NaPbCoH6 [F-43m]
functional: HSE06
ΔHf: 0.0 eV atom⁻¹